DFT results

compound  space group  theory  remark  result
monoclinic Cr1 Fe1 Mn2 Sc2  #12  DFT-PBEsol  doubtful  E_form -0.14 eV/atom
cubic Al1 Co1 Hf1 Ir1  #216  DFT-PBEsol  -  bulk modulus K 206 GPa